DFT results

1. wurtzite GaN (P63mc), interstitial W: r²SCAN with HSE06 band edges (remark: a lower state may be missing; spin-orbit coupling matters here, and is left out; less sure for a partly filled d or f shell; a charge may not be stable; an unsure finite-size correction; the host's gap may be too narrow) charge-state transition level (+5/+4) referenced to the VBM 0.30 eV, charge-state transition level (+5/+4) under the CBM 2.92 eV
2. amorphous Si3N4 with 4.3 NH2 and 4.3 NH per 100 Å² of surface, reaction C4H11O3Si* + H* → C4H10 + H2O3Si* at a full inhibitor layer of butyltrihydroxysilane (bound by Si(nBu)(OH)3 + NH2* → SiC4H11O3* + NH3; 3.4 per nm²), 1.16 nm² supercell: transition-state theory on optB88-vdW//r²SCAN+rVV10 (remark: r2SCAN+rVV10 missed its lab check on layers' densities and losses; its edge-sharing tetrahedra may be unusually reactive; one patch of a glass that a learned potential made; the slab has a lower form) Arrhenius activation energy of the forward reaction at 250 °C 3.03 eV, 250 °C rate constant in the forward direction, as log10(k/s⁻¹) -16.9, log10(k_rev/s⁻¹) at 250 °C -19.7, lg(k_des/s⁻¹) for gaseous product desorption, T = 250 °C 12.5
3. indium gallium zinc oxide (InGaZnO4) (P2/m), missing Ga atom complexed with W on the In site, Ga and Zn ordered in rows, charge +2, spin 1, on the In site with 6 O at a mean 2.19 Å, about C1 symmetry, nucleus: Ga with 5 O at 1.86 to 2.17 Å, 4.01 Å from the atom with the most spin: DFT-HSE06 C_Q(⁶⁹Ga) -13.2 MHz, electric field gradient asymmetry parameter 0.89, Voronoi spin population of the atom -0.011 electrons, spin-up minus spin-down s occupation in the atom's PAW sphere -0.005 electrons, l = 1 component of the spin population in the atom's PAW sphere -0.011 electrons, atomic d spin population ρ_d (PAW sphere) 0.001 electrons
4. non-polar orthorhombic (Pbcn) HfO2 with Al on 6.25% of the cation sites, Si on 3.12% of the cation sites and compensating vacancies on 1.56% of the O sites, stress-free, one quasi-random Hf29Al2SiO63 cell: DFT-r2SCAN (remark: not checked against measurements) pseudocubic lattice parameter, shortest axis 4.872 Å, median of the three pseudocubic lattice parameters 5.162 Å, largest of the three pseudocubic cell lengths 5.651 Å
5. beta-gallia (C2/m), N interstitial, most favourable atomic arrangement for each defect charge: DFT-HSE06 (remark: not checked against measurements) charge-state transition level (+1/0) referenced to the VBM 2.15 eV, pressure coefficient of the energy separation from the VBM up to the (+1/0) level -5 meV/GPa, pressure coefficient of the depth of the (+1/0) charge transition level below the conduction band edge 51 meV/GPa
6. polar o-phase of Hf0.5Zr0.5O2 (Pca2₁), (011) film, -3% biaxial strain, Hf16Zr16O64 SQS cell, single domain, axis 1 = long axis, axis 3 ∥ P (fluorite reference): DFT-PBEsol (remark: not checked against measurements) e33 piezoelectric coefficient -1.73 C/m², e31 piezoelectric coefficient -0.71 C/m², e32 piezoelectric coefficient -1.35 C/m², e15 piezoelectric coefficient 0.05 C/m², e24 piezoelectric coefficient 1.06 C/m²
7. yttrium aluminum nitride (YAl3N4) (Cm), Si interstitial, alloy with ordered site occupancies: DFT-r2SCAN (remark: the guest may have taken a host atom's site; this charge state isn't settled) d_min(Si–N), q = +4 1.70 Å, d_min(Si–N), q = +3 1.69 Å
8. adlayer of MoCp on Si-terminated hexagonal MoSi2(10-11), surface cell area 1.78 nm²: rev-vdW-DF2 (remark: the surface itself rearranges; at best metastable in rev-vdW-DF2; may be far too high, as forms that rebuild the surface were set aside) work function at a coverage of 5.6 per nm² 3.55 eV, mean Bader charge per adsorbate at 5.6 per nm² 0.10 e
9. monoclinic HfO2 (P21/c), Ni on Hf's site, charge 0, spin 1, about C1 symmetry, nucleus: Ni with 6 O at 1.86 to 2.18 Å, part of the defect and with the most spin: DFT-HSE06 (remark: not checked against measurements; the ground state is unsure) ⁶¹Ni quadrupole coupling constant -32.5 MHz, electric field gradient asymmetry parameter 0.24
10. Ti2AlN (P63/mmc), Co migration by the vacancy mechanism, on Al's site, paired with a vacancy of Al: optB86b-vdW on r²SCAN geometries (remark: not checked against measurements; activation energies built on it missed their lab check) migration energy in the (001) plane 0.78 eV, highest saddle-point energy for solute jumps, relative to the most stable solute–vacancy pair 0.60 eV
11. metallic rhodium (Rh) (Fm-3m), freestanding (111) thin film (t = 3.08 nm), 14 monolayers, 300 K, transport along [1-21]: DFT-r2SCAN (remark: not checked against measurements; magnetic here, unlike the bulk, perhaps spuriously; functionals differ widely on its moments) ballistic conductance per unit width for a Fermi level shift of -0.2 eV 74.2 G₀/nm, ballistic conductance per unit width for a Fermi level shift of -0.1 eV 72.3 G₀/nm, ballistic conductance per unit width for a Fermi level shift of +0.1 eV 71.8 G₀/nm, ballistic conductance per unit width for a Fermi level shift of +0.2 eV 71.5 G₀/nm
12. CH3N(C)CH2CH2N(CH)CH3(a) → CH3N(C)CH2CH2N(C)CH3(a) + H(a) on CoAl(110)-Al/Co: RPBE//rev-vdW-DF2 (remark: not checked against measurements) reaction energy for separately adsorbed reactants and products -0.97 eV
13. Ti(CH2)Cl3* → TiCl3* + CH2* on Al-terminated γ-TiAl(110): optB88-vdW//rev-vdW-DF2 (remark: the same calculation in rev-vdW-DF2 missed its lab check; the saddle has no imaginary mode on a rigid slab) barrier height from the adsorbed reactant to the transition state 0.22 eV
14. slab of Ge(111) whose top-layer atoms are each capped with one Cl, etch step (*Ge)3GeCl + H2O(g) → (*Ge)2GeCl(OH) + *GeH (H2O breaking the Ge-Ge back bond), 1.25 nm² surface cell: HSE06-D3(BJ)//r²SCAN+rVV10 with a ωB97M-V cluster correction (remark: not checked against measurements) E_ads = E(surface + reactant) − E(surface) − E(reactant) -0.11 eV, energy change on forming the product from the separated reactants 1.09 eV
15. splitting of Nb(CH3)3Cl* into Nb(CH3)2Cl* and CH3* on the NbSi2(10-12) surface with silicon as the outermost layer: harmonic transition-state theory on r²SCAN+rVV10//rev-vdW-DF2 (remark: the same calculation in rev-vdW-DF2 missed its lab check on barriers; the path may rise further; the barrier may be too low, as DFT didn't follow the whole path; only an estimate, as no saddle converged) log₁₀ of the forward rate constant k_f (s⁻¹) at 200 °C 11.9, log₁₀ of the forward rate constant k_f (s⁻¹) at 300 °C 12.0, log₁₀ of the forward rate constant k_f (s⁻¹) at 400 °C 12.1
16. OH-terminated amorphous Al2O3 (7.2 OH nm⁻²), surface Al atom (bonded to 5 O, and to O of the adsorbate; 2.0 Å below the adsorbate-free surface's top heavy atom) beside intact adsorbed SiMe3(OH), 0.90 nm⁻² coverage: r²SCAN on r²SCAN+rVV10 geometries (remark: one small patch, and a learned potential made the glass; the surface is metastable, as it has a lower form) Bader charge on Al in the ground state 2.53 e, Bader atomic charge q(Al) in the core-hole final state, hole charge counted 2.98 e
17. antipolar Pbca phase of ZrO2 with 3.12% of the cations replaced by Y, another 3.12% by Ga and 1.56% of the O atoms removed for charge compensation, zero external stress, random alloy modelled by one Zr30YGaO63 SQS: DFT-r2SCAN (remark: not checked against measurements) pseudocubic lattice parameter, shortest axis 5.053 Å, median of the three pseudocubic lattice parameters 5.110 Å, largest of the three pseudocubic cell lengths 5.265 Å
18. amorphous In-Zn oxide (In:Zn = 2:1), O atom (bonded to 1 In and 3 Zn; 3.36 Å from the defect) at interstitial H (charge -1; as H on metal; nearest metals Zn at 1.6 Å, Zn at 1.7 Å, In at 3.0 Å, Zn at 3.3 Å and In at 3.4 Å): LAK on r²SCAN geometries (remark: such values missed their lab check; a learned potential made the glass; usually not the lowest form at this charge) oxygen-17 quadrupolar coupling C_Q 1.10 MHz
19. CH3CHCH3 adsorbed on the Ni/Si-terminated NiSi(111) surface: rev-vdW-DF2 (remark: this method missed its lab check) energy of formation from CH4(g) and H2(g) 0.72 eV
20. unsupported MgO(110) film (NaCl structure, Fm-3m, 10 cation layers), 2×2 supercell, 3 H2O adsorbed on each surface per 50 Å² cell: r²SCAN+rVV10 (remark: not checked against measurements; sensitive to the arrangement of H) Δd_7,8/d_bulk (cation layers counted from the higher-vacuum-level face) 0.6 %, Δd_8,9/d_bulk (cation layers counted from the higher-vacuum-level face) -1.0 %, Δd_9,10/d_bulk (cation layers counted from the higher-vacuum-level face) 3.0 %
21. an extra Al atom in borosilicate glass with four B to 15 Si, charge +2, Fermi level at mid-gap, mean over cells' lowest sites: r²SCAN+rVV10 on r²SCAN geometries (remark: not checked against measurements; the glass is a bond-switching model) E_sol (ref. bulk Al) 3.06 eV, dissolution energy with respect to a free Al atom -0.68 eV
22. Ru(0001) (clean surface), reaction RuO4 → RuO3* + O* at a full inhibitor layer of butylphosphonic acid (bound by BuPO3H2 → PC4H10O3* + ½ H2; 5.7 per nm²), less one molecule per cell,, lateral cell area 1.57 nm², under 10 Pa of gas: transition-state theory on r²SCAN+rVV10 (remark: not checked against measurements; from a constrained structure, not a true saddle; other bonds change too; the rate leaves out the wait in a deeper state, so may be far too fast; the reference layer relaxed to a lower form; the top may be a constrained point on the way into the layer; with estimated vibrations) log10(k_rev/s⁻¹) at 250 °C -16.1, log10 of the reactive sticking coefficient at 250 °C 0.0
23. gas-phase reaction Mo(C6H6)(CO)3 → Mo(C6H6)(CO)2 + CO: PBE0-D3(BJ) (remark: this method missed its lab check) bond dissociation enthalpy at 298 K 231.7 kJ mol⁻¹, entropy change of the reaction at 298 K and 1 bar 160 J/(mol K)
24. wurtzite GaN with B on 4.17% of the cation sites, (0001) film at +1% biaxial strain, one quasi-random Ga46B2N48 cell, single domain: DFT (LDA) (remark: not checked against measurements) elastic stiffness constant C11 357 GPa, elastic stiffness constant C12 124 GPa, elastic stiffness constant C13 98 GPa, elastic stiffness constant C33 399 GPa, elastic stiffness constant C44 101 GPa